the aqueous cleavage of the Si-O bond of Si(OSiH3)(OH)F-OSiH3 (a cluster model of SiO2) by acid hydrolysis with H3O⁺ (3 further explicit waters, etchant at 1 mol/L, associative path) was studied in LC-ωPBE-D3(BJ)/SMD//B3LYP-D4 (remark: this method missed its lab check; probably too high, as the hydronium must stay beside the bond), where its free energy of activation ΔG$_{act}$ (25 °C, max. rise from reactants or any prior minimum) equals 83.9 kJ/mol and its log10 k (Eyring, per bond, k in s⁻¹, 25 °C, 1 M etchant) equals -1.9. oxygen vacancy in amorphous indium–gallium–zinc oxide (In:Ga:Zn atomic ratio 1:2:1) (171-atom sample no. 6, Fermi level at the conduction band minimum, against ½O2) was studied in HSE06 (remark: a learned potential made the glass; not checked against measurements), where its minimum formation energy among the sites for charge +2 equals 2.37 eV and its minimum formation energy among the sites for charge 0 equals 2.45 eV. Within r²SCAN ΔSCF on r²SCAN+rVV10 geometries, a C atom (in C2H7OSi; bonded to 3 H and Si; one of 2 alike) of the adsorbed product of the step O-SiMe2(NMe2)* + H2O → O-SiMe2(OH)* + HNMe2 (earlier: SiMe2(NMe2)2 binds at O-H and loses NMe2 as HNMe2) on hydroxylated monoclinic HfO$_{2}$($\bar{1}$11) surface (2.3 terminal OH/nm², 2.3 bridging OH/nm²) (coverage 0.76 per nm²) (remark: not checked against measurements; the product may have lower forms) is found to have a ΔBE(C 1s) relative to C bonded to 3 H and 1 Si in Me2Si(NMe2)2(g) of -0.27 eV, a C 1s XPS binding energy shift due to initial-state effects, relative to C attached to 3 H and Si in bis(dimethylamino)dimethylsilane (BDMADMS) vapor of 0.71 eV and a core-hole screening component of the C 1s XPS chemical shift (relative to C with 3 H and one Si as bonded neighbors in SiMe2(NMe2)2 vapor) of -0.98 eV. Within transition-state theory on r²SCAN+rVV10, one HCl molecule in amorphous carbon-doped silicon oxide (SiCOH) with a methyl/Si molar ratio of one third (represented by Si$_{30}$C$_{10}$O$_{55}$H$_{30}$) (at one cell's bottleneck, centred 1.48 Å from the nearest atom of the undisturbed glass, closest contact H to H 1.78 Å) (remark: not checked against measurements; the glass is a bond-switching model; the top is approximate, as no saddle converged; uncertain by an order of magnitude or more; a real film may be far more permeable) is found to have a decadic logarithm of the gas permeability coefficient in mol·m⁻¹·s⁻¹·Pa⁻¹ for that cell at infinite dilution and 200 °C of -14.6 and a decadic logarithm of the gas permeability coefficient in mol·m⁻¹·s⁻¹·Pa⁻¹ for that cell at infinite dilution and 400 °C of -14.4. the reaction Ru(C2H5)(CO)* → Ru(CO)* + C2H5* on Ru(10-11) was studied in rev-vdW-DF2 (remark: this method puts whole depositions too far uphill), where its reaction energy at infinite separation of the adsorbed species equals -0.14 eV. Within r²SCAN+rVV10, an isolated TiO$_{2}$(001) slab of 6 cation layers cleaved from bulk anatase (I41/amd) (in-plane lattice relaxed, with areas as cut, bare) (remark: the same calculation in HSE06 missed its lab check; the k-mesh can miss a band edge) is found to have an ionization energy from the bulk VBM averaged over both surfaces of 7.48 eV. Within r²SCAN-D4//ωB97X-D3(BJ), gaseous Cr(PF3)3 (name: tris(trifluorophosphine)chromium) (remark: not checked against measurements; a ground state's spin is unsure) is found to have a first vertical ionization energy of 7.33 eV, an IP_ad of 6.33 eV, an electron affinity at the fixed neutral geometry of 1.60 eV, an electron affinity (adiabatic) of 2.02 eV and a negative-ion vertical detachment energy of 2.35 eV. Within scalar-relativistic r²SCAN, an isolated neutral He–W atom pair (lowest electronic state found, relative to the separate atoms) (remark: not checked against measurements) is found to have a pair interaction energy at an interatomic distance of 0.1 Å of 9151.0 eV, a pair interaction energy at an interatomic distance of 0.125 Å of 6259.5 eV, a pair interaction energy at an interatomic distance of 0.15 Å of 4477.6 eV, a pair interaction energy at an interatomic distance of 0.2 Å of 2483.6 eV, a pair interaction energy at an interatomic distance of 0.25 Å of 1505.1 eV and a pair interaction energy at an interatomic distance of 0.3 Å of 981.6 eV. Within r2SCAN, the 30° partial dislocation of Shockley type in cubic C (space group #227) (Burgers vector 1/6⟨112⟩, line along ⟨110⟩, glide plane (111), core structure: shuffle set, without the glide set's core column, dipole array with cores 12 Å apart) (remark: the same calculation in HSE06 missed its lab check) is found to have a highest occupied level relative to the bulk VBM (bulk band gap 4.38 eV) of 0.46 eV and a lowest unoccupied level relative to the bulk VBM (bulk band gap 4.38 eV) of 2.23 eV. Randomly placed Cl atoms on N sites in ZrN (space group Fm-3m) (12.0 per 100 lattice sites, or 24% of the N sites) was studied in PBEsol, where its typical nearest-neighbor distance d(Cl–Cl) equals 3.06 Å, its typical distance d(Cl–N) to the closest N atom equals 3.19 Å, its typical distance d(Cl–Zr) to the closest Zr atom equals 2.50 Å, its typical nearest-neighbor distance d(N–N) equals 3.21 Å, its typical distance d(N–Zr) to the closest Zr atom equals 2.18 Å and its typical nearest-neighbor distance d(Zr–Zr) equals 3.00 Å. Within binary-encounter-Bethe (BEB) theory on Hartree-Fock orbitals with an ωB97M-V threshold, gaseous AsOI2 (name: diiodooxoarsenic) (remark: not checked against measurements) is found to have a σ$_{max}$ (total electron-impact ionization) of 14.1 Å² and an electron ionization (EI) cross-section peak energy of 60 eV. S at the Σ5 (310)[001] symmetric tilt grain boundary in bcc Mo (1.27 solute atoms per nm²) was studied in r2SCAN (remark: this method missed its lab check), where its solute segregation energy from its most stable site in bulk Mo to the most favourable segregation site (negative for exothermic segregation) equals -2.25 eV. the fcc Au bicrystal boundary of Σ3 asymmetric tilt type, (22$\bar{1}$)∥(001), tilt axis [1$\bar{1}$0] was studied in PBEsol + Landauer transport (remark: the same calculation in r2SCAN missed its lab check), where its RA equals 0.208 fΩ m², its electron reflection coefficient R (mean), (22$\bar{1}$) side incidence equals 15.6 %, its electron reflection coefficient R (mean), (001) side incidence equals 15.0 % and its area-normalized Landauer conductance equals 0.7353 ×10¹⁵ S/m². Within r2SCAN, an O atom (bonded to 2 In, 1 Ga and 1 Zn; 3.60 Å from the defect) at an O vacancy (charge 0; the missing O was bonded to 3 In and 1 Zn; nearest metals In at 1.7 Å, In at 1.8 Å, In at 2.7 Å, Zn at 2.7 Å and In at 3.6 Å) in amorphous In-Ga-Zn oxide (In:Ga:Zn = 5:1:3) (remark: not checked against measurements; a learned potential made the glass; with the core hole its sign may differ) is found to have an initial-state chemical shift of the O 1s binding energy from its mean in the defect-free film of 0.27 eV and a change in the atom's initial-state O 1s binding energy on introducing the defect of -0.13 eV. An O atom (bonded to 1 In, 1 Ga and 2 Zn at 1.86 to 2.22 Å) in amorphous InGaZnO4 of low density (5.24 g/cm³) (defect-free, quenched sample 2) was studied in r²SCAN with semicore states (remark: such values missed their lab check; a learned potential made the glass), where its ¹⁷O quadrupole coupling constant (C_Q) equals -3.65 MHz. Within r²SCAN+rVV10, a coherent epitaxial Nb layer on clean c-TaN(100) is found to have a lattice mismatch strain with respect to the film's own bcc (100) (positive for a film in tension) of -5.8 %.